[r²SCAN] BaAgAs [P63/mmc], (11-20) slab, d_slab = 6.8 Å: VBM depth below vacuum = 3.66 eV
[r²SCAN] MoSiC2 [R3m] (remark: doubtful: the average over energy may be far from the value at the Fermi level itself, and can even change the other way): mean density of states in a window of roughly ±0.4 eV centred on EF = 0.443 states/eV per atom
[GGA-PBE] Al4P3Sb [R3m], neutral Al-on-P antisite (site 2 of 3), 32-atom cell (remark: doubtful: the moment doesn't fit the electron count, so bands are partly filled on this k-mesh): net spin magnetization integrated over the cell = 1.111 μB, maximum site-projected spin moment = 0.119 μB
[GGA-PBEsol] ZrVS4, sheet: work function = 5.77 eV
[r2SCAN+D3(BJ)] HfSnTe2S2 [P2/m]: mean density of states in a window of roughly ±0.4 eV centred on EF = 0.225 states/eV per atom, ΔH_mix relative to HfSnS4 (P2/m) and HfSnTe4 (P2/m) = -13.15 meV per atom
[WC] YAuPb [F-43m], neutral missing Au atom, supercell size: 24 atoms: mean density of states in a window of roughly ±0.4 eV centred on EF = 0.225 states/eV per atom
[r²SCAN] zinc-blende SnC, Al replacing Sn, 1 out of 16: energy of substitution = -0.88 eV
[LDA] Ti3CoPd2Ge3 [Amm2] (remark: doubtful: it includes the strain energy of another functional's geometry): ΔEf = -0.73 eV atom⁻¹
[TPSS] CaMg2S3O12 [P63/m], Li replacing Mg, 1 out of 4: net spin magnetization integrated over the cell = 0.999 μB, maximum site-projected spin moment = 0.057 μB
[GGA-PBE] InSn [P4/mmm], (110) slab, d_slab = 9.4 Å: calculated energy gap = 0.00 eV; vs experimental value: bulk InSn (phase not stated): band gap = 0 eV (a metal, no gap)
[GGA-PBE] PdNb2Se5S, sheet (remark: doubtful): work function = 5.20 eV
[r²SCAN] Au5Ag [C2/m], (110) slab, d_slab = 5.4 Å: mean density of states in a window of roughly ±0.2 eV centred on EF = 0.241 states/eV per atom